DFT results

CoSi [No. 198], vacancies created by randomly removing Si atoms, 3.1 per 100 lattice sites, i.e. 6% of the Si sublattice, ferromagnetic initialization | DFT (PBEsol) | site-averaged absolute magnetic moment 0.05 μ_B | max. abs. site magnetic moment 0.75 μ_B
Co [No. 194], H atoms dispersed at random in the lattice interstices, 3.1 per 100 host sites, ferromagnetic initial configuration | r2SCAN on PBEsol geometries (remark: this functional tends to overestimate metals' moments) | site-averaged absolute magnetic moment 1.71 μ_B | max. abs. site magnetic moment 1.82 μ_B
VAl3 [No. 139], vacancies created by randomly removing Al atoms, D022 structure, 6.2 per 100 lattice sites, or 8% of the Al sites, begun with parallel moments | r2SCAN on PBEsol geometries (remark: a cell changed shape, which a film might not allow; this functional tends to overestimate metals' moments) | site-averaged absolute magnetic moment 0.23 μ_B | max. abs. site magnetic moment 2.12 μ_B